KNa2Cl3 in P-3m1
functional: LDA
elastic tensor component C$_{33}$: 44.88 GPa
elastic tensor component C$_{44}$: 22.71 GPa
ν (Hill average): 0.280
polycrystalline longitudinal sound velocity: 4.622 km/s
v$_{t}$ (polycrystal): 2.555 km/s
θ$_{D}$^el: 298.2 K

RuIr$_{2}$Ge in Fm$\bar{3}$m, cubic
functional: r2SCAN
remark: doubtful
V/N: 14.6 A^3/atom